Simulation summary

HISS gives the (11-20) face of NiAs-type CoSb (9.6 Å film) an average DOS within approximately ±0.4 eV of the Fermi level of 0.419 states/eV per atom.
GGA-PBEsol predicts that a Pd<sub>Ag</sub> center (6-fold site) in hexagonal MgLaAg (P-62m) (1 in 9) has an average DOS within approximately ±0.4 eV of the Fermi level of 0.966 states/eV per atom.
HSE06 hybrid DFT predicts that a neutral V<sub>In</sub> center in hexagonal Mg<sub>6</sub>ZnIn<sub>2</sub> (P-62m) (27-atom cell) has an average DOS within approximately ±0.4 eV of the Fermi level of 0.322 states/eV per atom.
GGA-PBEsol predicts that a neutral V<sub>Zr</sub> center in tetragonal Sc<sub>4</sub>ZrAg<sub>3</sub> (P4/mmm) (32-atom cell) has an average DOS within approximately ±0.4 eV of the Fermi level of 1.177 states/eV per atom.
r2SCAN meta-GGA gives an O<sub>N</sub> center (next to 6 Ta) in trigonal Ta<sub>2</sub>Nb<sub>4</sub>C<sub>3</sub>N<sub>3</sub> (P-3m1) (1 in 12) an average DOS within approximately ±0.4 eV of the Fermi level of 0.307 states/eV per atom.
r2SCAN meta-GGA predicts that tetragonal Ti<sub>4</sub>Fe<sub>3</sub>Pd (P4/mmm) (remark: doubtful) has an average DOS within approximately ±0.4 eV of the Fermi level of 0.726 states/eV per atom, a spin polarization ratio near the Fermi energy of -6.49 % and a largest on-site spin moment of 1.990 μB.
DFT-LDA gives a neutral V<sub>Ge</sub> center (site 1 of 6) in triclinic Sn<sub>4</sub>Ge<sub>3</sub> (P1) (28-atom cell) (remark: doubtful: a label or description may not fit the structure that was computed) an average DOS within approximately ±0.4 eV of the Fermi level of 0.256 states/eV per atom.
r2SCAN meta-GGA gives orthorhombic Ti<sub>3</sub>Co<sub>5</sub> (Pbam) an average DOS within approximately ±0.4 eV of the Fermi level of 0.683 states/eV per atom, a spin polarization ratio near the Fermi energy of -6.51 % and a largest on-site spin moment of 1.521 μB.
r2SCAN meta-GGA predicts that tetragonal La<sub>2</sub>Pd<sub>3</sub>AuP<sub>4</sub> (P-4m2) has an average DOS within approximately ±0.4 eV of the Fermi level of 0.325 states/eV per atom.
r2SCAN meta-GGA predicts that Pt substituting for Co (6-fold site) in YCo4Al (P-6m2) (1 in 24) has an average DOS within approximately ±0.4 eV of the Fermi level of 0.767 states/eV per atom, a spin polarization ratio near the Fermi energy of -49.68 %, a net spin magnetic moment per cell of 32.15 μB and a largest on-site spin moment of 1.824 μB.
AM05 predicts that a neutral Sr vacancy in SrNbO3 (I4/mcm) (40-atom cell) has an average DOS within approximately ±0.4 eV of the Fermi level of 0.236 states/eV per atom.
GGA-PBEsol gives a Zr<sub>Hf</sub> center (site 1 of 3) in tetragonal Hf<sub>6</sub>TiN<sub>7</sub> (I4/mmm) (8.33% Zr) an average DOS within approximately ±0.4 eV of the Fermi level of 0.328 states/eV per atom.
HSE12s gives an Y<sub>Sn</sub> center in hexagonal Cu<sub>3</sub>Sn (P6<sub>3</sub>/mmc) (1 in 6) an average DOS within approximately ±0.4 eV of the Fermi level of 0.237 states/eV per atom.
HSE06 hybrid DFT predicts that a Ca<sub>Ti</sub> center in α-TiAu (1 in 16) has an average DOS within approximately ±0.4 eV of the Fermi level of 0.453 states/eV per atom.
HSE06 hybrid DFT predicts that a neutral V<sub>Si</sub> center (12-fold site) in orthorhombic Mn<sub>6</sub>B<sub>2</sub>Si (Immm) (36-atom cell) has an average DOS within approximately ±0.4 eV of the Fermi level of 0.282 states/eV per atom, a spin polarization ratio near the Fermi energy of -20.37 %, a net spin magnetic moment per cell of 56.78 μB and a largest on-site spin moment of 3.090 μB.
r2SCAN meta-GGA gives a neutral V<sub>O</sub> center in cubic Ca<sub>3</sub>InO (Pm-3m) (35-atom cell) an average DOS within approximately ±0.4 eV of the Fermi level of 0.562 states/eV per atom.
r2SCAN+rVV10 predicts that a C<sub>O</sub> center (next to 2 Cu) in orthorhombic Sr<sub>2</sub>CuO<sub>3</sub> (Immm) (6.67% C) has an average DOS within approximately ±0.4 eV of the Fermi level of 0.221 states/eV per atom.
r2SCAN+SOC predicts that a neutral Ca vacancy in Ca2Pt4CuGe3 (P-4m2) (30-atom cell) has an average DOS within approximately ±0.4 eV of the Fermi level of 0.465 states/eV per atom.
HSE06 hybrid DFT gives Al substituting for Ge in VMo4GeSi2 (C2/c) (1 in 4) an average DOS within approximately ±0.4 eV of the Fermi level of 0.416 states/eV per atom.
r2SCAN+rVV10 predicts that a neutral Hf vacancy (next to 3 S) in Hf3S3Se2Te (P3m1) (36-atom cell) has an average DOS within approximately ±0.4 eV of the Fermi level of 0.114 states/eV per atom.
HSE06 hybrid DFT gives a neutral Pd vacancy in L11 PdAg (R-3m) (32-atom cell) an average DOS within approximately ±0.4 eV of the Fermi level of 0.303 states/eV per atom.
DFT-LDA gives a neutral Se<sub>i</sub> center in monoclinic TaMo<sub>2</sub>S<sub>3</sub>Se<sub>3</sub> (Cm) (27-atom cell) an average DOS within approximately ±0.4 eV of the Fermi level of 0.233 states/eV per atom.
r2SCAN meta-GGA predicts that a neutral V<sub>Bi</sub> center in trigonal Ti<sub>6</sub>Bi<sub>2</sub>As (P31m) (27-atom cell) has an average DOS within approximately ±0.4 eV of the Fermi level of 0.918 states/eV per atom.
r2SCAN meta-GGA gives a neutral O<sub>i</sub> center in tetragonal Ca<sub>2</sub>La<sub>4</sub>As<sub>3</sub>N<sub>2</sub> (I4/mmm) (33-atom cell) an average DOS within approximately ±0.4 eV of the Fermi level of 0.143 states/eV per atom.
r2SCAN meta-GGA predicts that monoclinic Ti<sub>2</sub>CPb (C2/m) has an average DOS within approximately ±0.4 eV of the Fermi level of 0.592 states/eV per atom, a shear modulus (VRH average) of 58.37 GPa, a Young's modulus E in the Hill approximation of 151.4 GPa, a VRH Poisson's ratio of 0.296, an aggregate compressional wave velocity V<sub>P</sub> of 4.929 km s⁻¹ and a transverse sound velocity v<sub>t</sub> of the polycrystalline aggregate of 2.651 km s⁻¹.
BEEF-vdW predicts that Os3Pd4 (C2/m) has an average DOS within approximately ±0.4 eV of the Fermi level of 1.084 states/eV per atom.
GGA-PBEsol predicts that Heusler TiCu2In (Fm-3m) has an average DOS within approximately ±0.4 eV of the Fermi level of 0.521 states/eV per atom.
GGA-PBEsol predicts that a neutral Ni<sub>Ga</sub> center (next to 3 Ni and 3 Pd) in trigonal La<sub>2</sub>Pd<sub>3</sub>NiGa<sub>2</sub> (P3m1) (32-atom cell) has an average DOS within approximately ±0.4 eV of the Fermi level of 0.574 states/eV per atom.
HSE06 hybrid DFT gives Ta2WMo (Fm-3m) an average DOS within approximately ±0.4 eV of the Fermi level of 0.650 states/eV per atom.
r2SCAN meta-GGA predicts that a neutral V-on-Zn antisite in ZnVAlO4 (Imma) (28-atom cell) has an average DOS within approximately ±0.4 eV of the Fermi level of 0.191 states/eV per atom, a spin polarization ratio near the Fermi energy of 100 %, a net spin magnetic moment per cell of 11 μB and a largest on-site spin moment of 1.836 μB.
BEEF-vdW predicts that orthorhombic Co<sub>3</sub>PdFe (Cmcm) has an average DOS within approximately ±0.4 eV of the Fermi level of 0.950 states/eV per atom, a spin polarization ratio near the Fermi energy of -62.50 % and a largest on-site spin moment of 2.755 μB.
MS1 gives V_Ti^{0} in Sr2TiAlO6 (Fm-3m) (40 atoms/cell) an average DOS within approximately ±0.4 eV of the Fermi level of 0.732 states/eV per atom.